Calculated properties

YBi(BO3)2 in R-3 was studied in r2SCAN, where its ρ equals 5.54 g/cm³, its signed distance to the hull of all other phases (positive above) equals 23 meV atom⁻¹ and its crystal binding energy relative to isolated atoms equals 6.24 eV per atom.
hafnium zirconium nickel silicide (Hf₂ZrNi₄Si₄) in Immm was studied in r2SCAN, where its ρ equals 8.62 g/cm³, its signed distance to the hull of all other phases (positive above) equals -16 meV atom⁻¹, its crystal binding energy relative to isolated atoms equals 5.97 eV per atom and its D(EF) equals 0.17 per eV per atom.
orthorhombic SrZrO₃ in Pnma was studied in r2SCAN, where its ρ equals 5.42 g/cm³, its signed distance to the hull of all other phases (positive above) equals -38 meV atom⁻¹ and its crystal binding energy relative to isolated atoms equals 6.78 eV per atom. Experimentally, it has a density of 5.48 g/cm³.
Within r2SCAN, rubidium lithium molybdenum oxide (RbLiMoO₄) in Cc is found to have a ρ of 3.25 g/cm³, a signed distance to the hull of all other phases (positive above) of -13 meV atom⁻¹ and a crystal binding energy relative to isolated atoms of 5.07 eV per atom.
Within r2SCAN, Sr3N2 in P-3m1 is found to have a ρ of 3.85 g/cm³, a signed distance to the hull of all other phases (positive above) of 88 meV atom⁻¹, a crystal binding energy relative to isolated atoms of 3.59 eV per atom and a D(EF) of 0.32 per eV per atom.
rhombohedral Ca₃SiO₅ was studied in r2SCAN, where its ρ equals 3.09 g/cm³, its signed distance to the hull of all other phases (positive above) equals 52 meV atom⁻¹ and its crystal binding energy relative to isolated atoms equals 6.04 eV per atom. Measurements on it find a density of 3.02 g/cm³ (hatrurite).
Within r2SCAN+rVV10, Ba₂CuO₂Br in R-3m is found to have a ρ of 4.85 g/cm³, a signed distance to the hull of all other phases (positive above) of -6 meV atom⁻¹ and a crystal binding energy relative to isolated atoms of 4.90 eV per atom.
zirconium niobium boride (ZrNbB₂) in Amm2 was studied in r2SCAN, where its ρ equals 6.86 g/cm³, its signed distance to the hull of all other phases (positive above) equals 46 meV atom⁻¹, its crystal binding energy relative to isolated atoms equals 6.89 eV per atom and its D(EF) equals 0.35 per eV per atom.
Within r2SCAN+rVV10, SiTe in R-3m is found to have a ρ of 5.00 g/cm³, a signed distance to the hull of all other phases (positive above) of 135 meV atom⁻¹, a crystal binding energy relative to isolated atoms of 3.61 eV per atom and a D(EF) of 0.07 per eV per atom.
Within r2SCAN, potassium sulfide (K₂S₃) in Cmc2₁ is found to have a ρ of 2.12 g/cm³, a signed distance to the hull of all other phases (positive above) of -24 meV atom⁻¹ and a crystal binding energy relative to isolated atoms of 3.07 eV per atom. When it is measured, the density is 2.12 g/cm³ (directly measured, not X-ray density).
Within r2SCAN, antifluorite Be₂C is found to have a ρ of 2.47 g/cm³, a signed distance to the hull of all other phases (positive above) of -289 meV atom⁻¹ and a crystal binding energy relative to isolated atoms of 5.36 eV per atom. Measurements on it find a density of 2.44 g/cm³ (ceramic, true specific gravity) and a cohesive energy of 5.12 eV per atom (cubic, atomization energy from thermochemical data at 298 K).
Within r2SCAN, manganese palladium oxide (MnPd₃O₈) in R-3m is found to have a ρ of 5.57 g/cm³, a signed distance to the hull of all other phases (positive above) of 43 meV atom⁻¹ and a crystal binding energy relative to isolated atoms of 3.97 eV per atom.
Within rev-vdW-DF2, 1T-HfS2 in P-3m1 is found to have a ρ of 6.08 g/cm³ and a signed distance to the hull of all other phases (positive above) of -68 meV atom⁻¹. In the lab, it shows a density of 6.03 g/cm³ (hexagonal, theoretical density).
trigonal Se in P3₁21 was studied in r2SCAN+rVV10, where its ρ equals 4.88 g/cm³, its signed distance to the hull of all other phases (positive above) equals 0 meV atom⁻¹ and its crystal binding energy relative to isolated atoms equals 2.70 eV per atom. Experiment gives Se (P3121) a density of 4.81 g/cm³ (hexagonal chains, 298 K) and a cohesive energy of 2.46 eV per atom (0 K).
YScSi₂O₇ in C2 was studied in r2SCAN, where its ρ equals 3.75 g/cm³, its signed distance to the hull of all other phases (positive above) equals -1 meV atom⁻¹ and its crystal binding energy relative to isolated atoms equals 6.87 eV per atom.
Within r2SCAN, tungsten oxide (W₃O₈) in Cmmm is found to have a ρ of 8.98 g/cm³, a signed distance to the hull of all other phases (positive above) of 54 meV atom⁻¹, a crystal binding energy relative to isolated atoms of 6.47 eV per atom and a D(EF) of 0.24 per eV per atom.